Calculated properties

At the BEEF-vdW level, PdZn8 [I4/mmm] shows a density of states within about 0.2 eV of the Fermi level of 0.256 states/eV per atom.

At the LDA level, N substituting for C (site 6 of 6) in GeSi3C3Sn [P1, triclinic] (1-in-12 replacement) (remark: doubtful: it includes the strain energy of another functional's geometry) shows a substitution energy of -1.0 eV.

At the HSE06 level, Al substituting for Sn in copper zinc tin sulfide (Cu2ZnSnS4) [P-42c, tetragonal] (1-in-4 replacement) shows a calculated widest gap near the Fermi level of 1.447 eV and a calculated gap between filled and empty levels of 0.000 eV.

At the PBEsol level, the (11-20) Sr2AsI surface [R-3m, rhombohedral] (18.2-Å-thick slab) shows a surface energy of 0.7 J/m².

According to r2SCAN, Pb substituting for Li (4-fold site) in Li8IrO6 [R-3, rhombohedral] (6.25% Pb substitution) (remark: doubtful: the result may have an error that comes from the set-up or the analysis) has a mean distance from the doped site to its 4 nearest neighbours of 2.438 Å.

According to HSE06+D3, a 2D sheet of Sb2AsS2 [C2/m, monoclinic] (3 monolayers) has a mean distance to the nearest neighbour of 2.443 Å, a height between the outermost atoms of 13.62 Å and a mean spacing of the layers of 5.404 Å.

According to HSE06, Au substituting for Rh in V7Rh [Im-3m, cubic] (1-in-4 replacement) (remark: doubtful: it includes the strain energy of another functional's geometry) has a substitution energy of 1.6 eV.

At the r2SCAN level, the (10-10) Sc2ZrAl6 surface [P6/mmm, hexagonal] (19.9-Å-thick slab) shows a work function of 4.4 eV.

At the r2SCAN level, BeCd3Te4 [I-42m, tetragonal] shows a bulk modulus of 45 GPa.

According to GW (G0W0@HSE06), TiSi2C3 [Cm, monoclinic] has a calculated widest gap near the Fermi level of 2.610 eV and a calculated gap between filled and empty levels of 2.610 eV.

According to r2SCAN+rVV10, a neutral Co-on-Ag antisite in Co2AgAl2 [R3m] (35-atom cell) has a density of states within about 0.4 eV of the Fermi level of 0.516 states/eV per atom, a spin polarisation near the Fermi level of -34.93 %, a net spin moment of the cell of 22.58 μB and a largest spin moment on one atom of 1.887 μB.

According to HSE06, neutral Sc on the Zn site in Sc2NbZn [P4/mmm, tetragonal] (pure-element reservoirs, 32-atom supercell) (remark: doubtful: it includes the strain energy of another functional's geometry) has a formation energy of 2.0 eV.

At the r2SCAN+rVV10 level, Fe substituting for Ti in titanium trisulfide (TiS3) [P2_1/m, monoclinic] (1-in-8 replacement) shows a lattice constant a of 5.046 Å, a lattice constant b of 3.365 Å, a lattice constant c of 8.840 Å, a mean distance from the doped site to its 8 nearest neighbours of 2.451 Å and a change in volume per atom of 0.159 %.

According to r2SCAN, Ni substituting for Ir (next to 12 Ir) in Ir3Rh [P4/mmm, tetragonal] (1-in-24 replacement) has a density of states within about 0.4 eV of the Fermi level of 1.029 states/eV per atom.

At the r2SCAN level, the (100) Ba3Sr surface [C2/m, monoclinic] (6.1-Å-thick slab) shows a mean distance to the nearest neighbour of 4.397 Å, a distance between the film's outermost nuclei of 3.955 Å and a shortest distance between two atoms of 4.379 Å.

According to HISS, the (100) surface of MoCoP [Pnma] (11.5 Å film) has a work function of 5.1 eV.

At the HLE17 level, the (110) MgTaRu2 surface [Fm-3m, cubic] (8.8-Å-thick slab) shows a work function of 4.8 eV.

At the PBEsol level, Ni substituting for Hf in rock-salt hafnium mononitride [Fm-3m, cubic] (1-in-16 replacement) shows a density of states within about 0.4 eV of the Fermi level of 0.287 states/eV per atom.

According to HSE06, the (001) NiCuTe surface [P4/nmm, tetragonal] (5.8-Å-thick slab) (remark: doubtful) has a work function of 4.7 eV.

According to r2SCAN+rVV10, the (11-20) V6WO12 surface [R-3, rhombohedral] (8.9-Å-thick slab) has a net magnetic moment of 0.6 μB per atom.

According to mBEEF, the (010) CoPTe surface [P2_1/c, monoclinic] (14.4-Å-thick slab) (remark: doubtful: it includes the strain energy of another functional's geometry) has a surface energy of 1.0 J/m².

At the LDA level, Zr3GaC2 [P63/mmc] shows a density of states within about 0.4 eV of the Fermi level of 0.303 states/eV per atom.

According to rVV10, a 2D sheet of HfPt3Se8 [C2/m, monoclinic] (2 monolayers) has an ionization potential of 5.3 eV.

According to HSE06, the (110) surface of Fe2CoPt2Ni [P4mm] (7.5 Å film) has a calculated band gap of 0.0 eV.

According to HSEsol, the (010) Cu2CdGeSSe3 surface [Cm, monoclinic] (16.0-Å-thick slab) has an ionization potential of 6.0 eV.

At the WC level, a neutral vacant Se site in Sc3SeS2 [Immm, orthorhombic] (30-site supercell) shows a density of states within about 0.4 eV of the Fermi level of 0.590 states/eV per atom.

According to PET-OMat-S (machine-learned potential), Sb substituting for Mg (site 3 of 3) in Mg3Cd2Zn3S8 [Pm, monoclinic] (1-in-6 replacement) has a substitution energy of 4.2 eV.

At the r2SCAN level, AuAsTe [P21/c] shows a formation energy of 0.0 eV per atom.

At the r2SCAN level, the (001) surface of FeAl5 [Pmma] (20.8 Å film) shows a density of states within about 0.2 eV of the Fermi level of 0.375 states/eV per atom.

At the r2SCAN level, the (11-20) HgInPSe surface [R3m, rhombohedral] (10.5-Å-thick slab) shows an electron affinity of 4.5 eV.

According to HSE06, the (110) surface of CdZnTe2 [Pmc21] (7.7 Å film) has a mean distance to the nearest neighbour of 2.645 Å, a distance between the film's outermost nuclei of 5.671 Å and a shortest distance between two atoms of 2.547 Å.

According to rev-vdW-DF2, PbSnTe2 [Amm2, orthorhombic] (remark: doubtful: the gap is so narrow that the bands may be inverted) has a mean electron effective mass of 0.17 electron masses.